Simulation summary

At the PET-OMat-S (machine-learned potential) level, NiAl3 (R-3m) shows a volume per atom of 14.5 Å³ per atom.

According to DFT (PBEsol), Mg2SnS3 (Immm) has a direction-averaged hole mass mh (harmonic mean) of 0.225 mₑ.